Computed values

formula & method & remark & σ/τ (undoped, 300 K) [×10¹⁸ per Ω m s] & σ/τ (undoped, 600 K) [×10¹⁸ per Ω m s] & σ/τ (undoped, 900 K) [×10¹⁸ per Ω m s] \\
\hline
half-Heusler HoPdBi & r2SCAN+SOC & The undoped crystal's own electrons and holes change the coefficient by 10 μV/K or more up to 10¹⁹ per cm³ at 300 K, up to 10²⁰ at 600 K and up to 10²⁰ at 900 K, and the second set's often at heavier doping and lower temperature too. Those values, of which some even have their sign reversed, hang on the gap, and on giving electrons and holes the same relaxation time. In the DFT code and without spin-orbit coupling, HSE06 gives these bands a gap of 0.15 eV & 0.80 & 3.5 & 7.7 \\